Computed values

Within DD-RSH-CAM, tin incorporated on the aluminum sublattice in ordered In0.25Al0.75As [P-43m] (an ordered alloy) is found to have a distance from the Sn atom to its nearest neighbour, As (charge 0) of 2.68 Å, a displacement of the Sn atom from the lattice site (charge 0) of 0.05 Å, a distance from the Sn atom to its nearest neighbour, As (charge -1) of 2.63 Å and a displacement of the Sn atom from the lattice site (charge -1) of 1.29 Å.